B2 OsSi; r2SCAN (remark: not checked against measurements); closed electron pockets, proportion of FS area: 68 %; fraction of the total Fermi surface area in closed hole pockets: 32 %
La–Ce co-doped polar o-phase ZrO₂ (Pca2_1) with La on 6.25% and Ce on 3.12% of cation sites, compensated by vacancies on 1.56% of O sites, stress-free, one quasi-random Zr29La2CeO63 cell, single domain, axis 1 the long one and 3 along the polarization as counted from fluorite; LDA (remark: not checked against measurements); piezoelectric stress constant e33: -1.71 C m⁻²; piezoelectric stress constant e31: -0.51 C m⁻²; piezoelectric stress constant e32: -1.56 C m⁻²; piezoelectric stress constant e15: -0.05 C m⁻²; piezoelectric stress constant e24: 0.82 C m⁻²
Ru(cyclo-CH₂CHCHCHCHCH)(CO)₃* → Ru(CO)₃* + cyclo-CH₂CHCHCHCHCH* on Ru(10-15); harmonic transition-state theory on optB88-vdW//rev-vdW-DF2 (remark: the same calculation in rev-vdW-DF2 missed its lab check on barriers); log10 k_fwd (s⁻¹) at 200 °C: 9.6; log10 k_fwd (s⁻¹) at 300 °C: 10.2; log10 k_fwd (s⁻¹) at 400 °C: 10.6; base-10 logarithm of the per-site reverse rate constant in s⁻¹ at 300 °C and unit coverages: 1.0
an isolated pair of neutral Sc and Re atoms, lowest electronic state found, relative to the separate atoms; scalar-relativistic PBE0 (remark: not checked against measurements; lacks spin-orbit coupling, which matters here); interaction energy at a separation of 1.6 Å: 3.523 eV; interaction energy at a separation of 1.8 Å: -0.303 eV; interaction energy at a separation of 2 Å: -1.806 eV